First-principles data

Task: estimate the PET-OMat-S+D3(BJ) (machine-learned potential) result for AgSbSn (space group F-43m) (+1.5% [001] uniaxial strain).
Answer: lowest optical phonon at the zone centre (negative if imaginary) 64.49 cm⁻¹

Q: What does MS-B86bl give for MoNiCu2 (space group P4mm) (remark: doubtful: the average over energy may be far from the value at the Fermi level itself, and can even change the other way)?
A: The density of states within about 0.2 eV of the Fermi level is 0.674 states/eV per atom.

Q: What does HSE06 give for MgGeS3 (space group R-3)?
A: The volume is 18.9 Å³ per atom.

Q: What does PBEsol+DMFT give for N4TaV2Zr (space group Pmm2)?
A: The largest lasting moment of a d shell in the paramagnet is 0.401 μB, the largest instantaneous moment of a d shell is 1.734 μB and the mass enhancement of the quasiparticles is 1.328.